Simulation summary

- interstitial O atom near the interface of Al₂O₃ with Al₀.₂₅Ga₀.₇₅N(0001), 0.5 Å into the Al0.25Ga0.75N from interface 1, the Ga face, (0001), of Al0.25Ga0.75N against Al2O3, bonded to 1 Al + 3 Ga at charge +2, bonded to 1 Al + 2 Ga at charge -2: HSE06 hybrid DFT (remark: one site in one model; includes a wider rearrangement of the stack; the defect moves or rebonds away from this site; this method missed its lab check) transition level above valence band of Al0.25Ga0.75N (+2/+1) 0.89 eV, transition level below conduction band of Al0.25Ga0.75N (+2/+1) 2.82 eV, transition level above valence band of amorphous Al2O3 (+2/+1) 1.12 eV, transition level below conduction band of amorphous Al2O3 (+2/+1) 4.32 eV, transition level above valence band of Al0.25Ga0.75N (+1/0) 1.30 eV, transition level below conduction band of Al0.25Ga0.75N (+1/0) 2.41 eV
- Ga vacancy near the Si₃N₄ interface on both polar faces of Al₀.₂₅Ga₀.₇₅N, 5.8 Å into the Al0.25Ga0.75N from interface 1, the metal face, (0001), of Al0.25Ga0.75N against Si3N4, at a site bonded to 4 N: HSE06 hybrid DFT (remark: one site in one model; a metastable level; the defect moves or rebonds away from this site; a broken-symmetry spin state; this method missed its lab check) transition level above valence band of Al0.25Ga0.75N (+2/+1) 1.48 eV, transition level below conduction band of Al0.25Ga0.75N (+2/+1) 2.24 eV, transition level above valence band of amorphous Si3N4 (+2/+1) 0.65 eV, transition level below conduction band of amorphous Si3N4 (+2/+1) 3.79 eV